DFT results

compound  system  functional  remark  segregation energy from a substitutional site in bulk WSi2 (negative if bound) [eV]
W-site Sn at the symmetric tilt grain boundary with (114) boundary plane and [1-10] tilt axis in C11b WSi2  W substitutional site, 0.6 Å off the boundary plane, 1 solute/0.82 nm²  DFT-r2SCAN  not checked against measurements  -2.55